Computed values

surface-hydroxylated m-ZrO2(-111) (4.5 OH_br/nm²), surface Zr atom (bonded to 6 O, and to N of the adsorbate; 1.3 Å below the adsorbate-free surface's top heavy atom) beside the adsorbed product of the step O-H* + O-Hf(NMe2)3* → (O)2Hf(NMe2)2* + HNMe2 (earlier: Hf(NMe2)4 binds at O-H and loses NMe2 as HNMe2), coverage = 0.75/nm2 | r2SCAN+rVV10 (remark: the product may have lower forms) | min. Zr-O bond distance: 2.10 angstrom | longest Zr–O bond length: 2.21 angstrom | surface–adsorbate Zr–N bond length: 2.40 angstrom